DFT results

Q: What does HISS+SOC give for the (100) surface of MgHgTe2 (Pmn21) (4.6 Å film)?
A: The E_vac − E_CBM is 3.2 eV.

Q: What does PET-OMat-S (machine-learned potential) give for the (100) facet of RuRh8 (I4/mmm) (8.0 Å slab)?
A: The surface energy per unit area is 2.4 J/m^2.

Task: estimate the DFT-HSE06 result for MnFeNi2 (R3m) (remark: doubtful: the result may owe much to the strain of another method's geometry).
Answer: magnetic moment per atom 2.0 μB per atom

Q: What does DFT-PBEsol give for Mn2Co4SiGe (P4/mmm)?
A: The mass density is 8.411 g/cm3, the average nearest-neighbor distance is 2.418 angstrom, the avg. distance from Si to its 8 NNs is 2.408 angstrom and the avg. distance from Ge to its 8 NNs is 2.448 angstrom.

Task: estimate the r2SCAN+rVV10 result for As on the S site in RaS2 (C2/c) (1 of 16 replaced) (remark: doubtful: it includes the strain energy of another functional's geometry).
Answer: ΔE_sub 1.9 eV

Q: What does HSE12 give for lead titanate (P21/m)?
A: The harmonic average of the effective mass of holes over crystal directions is 1.077 m_0.

Q: What does DFT-r2SCAN give for Mn substituting for Pt (next to 8 Al, 2 Cu and 1 Pt) in Pt2NiCuAl6 (Cm) (1 in 6)?
A: The a is 12.33 angstrom, the b-axis lattice constant is 4.136 angstrom, the unit cell dimension c is 7.185 angstrom, the ⟨d⟩ from the doped site to its 11 NNs is 2.566 angstrom and the volumetric strain based on volume per atom is -1.036 %.

Task: estimate the DFT-PBEsol result for TiV4Cr (C2/m).
Answer: K0 185 GPa

Q: What does DFT-PBEsol give for Sr2AlGeAs (P21/m)?
A: The cell volume per atom is 29 Å³ per atom.

Task: estimate the r2SCAN+SOC result for a neutral Se-on-Ag antisite in AgSn2TeSe3 (R-3m) (calculated in a cell of 28 atoms).
Answer: DOS within ~0.4 eV of EF 0.340 states/eV per atom

Q: What does HSE12 give for Pd8AuZn2 (C2/m)?
A: The theoretical band gap Eg is 0.0 eV.

Q: What does mBEEF give for Ti2AlC MAX phase?
A: The DOS within ~0.4 eV of EF is 0.373 states/eV per atom.

Q: What does DFT-PBEsol give for Cl substituting for C in Hf4TiC2N3 (Immm) (1 in 6)?
A: The ΔE_sub is 2.3 eV.

Q: What does DFT-r2SCAN give for the (010) facet of TaPd2 (Immm) (5.8 Å slab)?
A: The surface energy per unit area is 2.7 J/m^2.

Task: estimate the DFT-PBEsol result for the (10-10) facet of GaAl2As3 (P63mc) (3.5 Å slab).
Answer: surface energy per unit area 0.6 J/m^2

Q: What does DFT (LDA) give for the (10-10) facet of NiAl5 (P-3m1) (7.3 Å slab) (remark: doubtful: it includes the strain energy of another functional's geometry)?
A: The surface energy per unit area is 1.2 J/m^2.